Computed values

Task: estimate the DFT (r2SCAN) result for the (0001) surface of trigonal H$_{2}$Si$_{2}$O$_{3}$ (P321, trigonal).
Answer: ionization potential 7.90 eV

Q: What does DFT (r2SCAN) give for the (010) surface of orthorhombic TlCoO$_{2}$ (Cmc2$_{1}$, orthorhombic)?
A: The ionization potential is 4.43 eV.

Task: estimate the r2SCAN+rVV10 result for the (110) surface of chalcopyrite LiInS$_{2}$.
Answer: ionization potential 6.43 eV

Task: estimate the r2SCAN+rVV10 result for the (100) surface of orthorhombic CsRb$_{2}$AuPb$_{3}$Sn (Pmn2$_{1}$, orthorhombic).
Answer: ionization potential 1.68 eV

Task: estimate the r2SCAN+U result for the (010) surface of orthorhombic Rb$_{3}$Cu$_{2}$O$_{5}$ (Cmcm, orthorhombic).
Answer: ionization potential 4.18 eV

Q: What does DFT (r2SCAN) give for the (10-1) surface of monoclinic Al$_{3}$VO$_{7}$ (C2, monoclinic)?
A: The ionization potential is 7.41 eV.

Q: What does DFT (r2SCAN) give for the (103) surface of tetragonal RaAu$_{2}$S$_{2}$ (I4$_{1}$/amd, tetragonal)?
A: The ionization potential is 4.71 eV.

Q: What does r2SCAN+rVV10 give for the (10-14) surface of rhombohedral AgInSe$_{2}$ (R-3m, rhombohedral)?
A: The ionization potential is 4.96 eV.

Q: What does DFT (PBEsol) give for the (10-1) surface of triclinic Mg$_{3}$MoN$_{4}$ (P-1, triclinic)?
A: The ionization potential is 4.64 eV.

Q: What does r2SCAN+U give for the (10-1) surface of monoclinic Cu$_{2}$NiO$_{3}$ (C2/m, monoclinic)?
A: The ionization potential is 5.36 eV.

Task: estimate the r2SCAN+U result for the (10-14) surface of rhombohedral La$_{2}$CuAlO$_{6}$ (R-3, rhombohedral).
Answer: ionization potential 6.30 eV

Q: What does DFT (r2SCAN) give for the (111) surface of cubic PrH$_{3}$ (remark: 4f levels left out)?
A: The ionization potential is 3.27 eV.

Task: estimate the DFT (r2SCAN) result for the (2-1-13) surface of rhombohedral LaMoN$_{3}$ (R-3, rhombohedral).
Answer: ionization potential 4.49 eV

Q: What does DFT (r2SCAN) give for the (10-1) surface of NaMoSi2O6 (P-1)?
A: The ionization potential is 4.45 eV.

Q: What does r2SCAN+rVV10 give for the (001) surface of tetragonal SbPO$_{4}$ (P4/nmm, tetragonal)?
A: The ionization potential is 7.80 eV.

Task: estimate the r2SCAN+rVV10 result for the (100) surface of monoclinic Mg$_{2}$(BO$_{3}$)(OH) (P2$_{1}$, monoclinic).
Answer: ionization potential 6.03 eV